DFT results

compound  space group  case  theory  remark  volume [Å3/atom]
MgZn₃Te₄  Amm2  -0.75% biaxial strain parallel to (001)  r2SCAN  -  30
InGaAsBi  Pmm2  -  PBE  -  31
HfTi₂N₂O  I4mm  -  LDA  -  10
SnSiGe₂  P3m1  -  PBE  -  26
TaNb3Co8  P3m1  spins alternating (11-20) planes  PBEsol  -  12
SrFeCO₂  P4/mmm  -2.4% biaxial strain parallel to (100)  PBEsol  -  11
GaAlBN₃  P3m1  -  r2SCAN  -  9
Ti₃MoSi₃Ge  Pm  uniaxial strain ε = -3% along [100]  PBEsol  doubtful: it relaxed to a cell whose proportions differ from the given one's by over 8%  14